CoMn2O3 (P41), temperature: 300 by Boltzmann equation in PET-OMat, on a structure that the potential relaxed and DFT didn't => average lattice thermal conductivity at 300 K from the Boltzmann transport equation with a machine-learned potential 6.00 W/(m·K), average isotopically pure lattice thermal conductivity at 300 K (BTE, machine-learning potential) 6.00 W/(m·K), mode-averaged relative phonon linewidth ⟨Γ/ω⟩ (MLFF + BTE, 300 K) 1.67 %, MLIP-BTE fraction of phonon thermal conductivity arising from intermode tunneling at 300 K 9.46 %, fraction of the scattering of heat-carrying phonons arising from four-phonon (4ph) processes at 300 K in a Boltzmann transport calculation with a machine learning interatomic potential (MLIP) 8.0 %, MLIP-BTE mean free path Λ_50 at 50% thermal conductivity accumulation at 300 K 62.0 nm
cubic Sn8Pd8Mg7Tm (#216) by PBEsol => f-electron excitation energy to the unoccupied bands in the Hubbard-I approximation 4.8 eV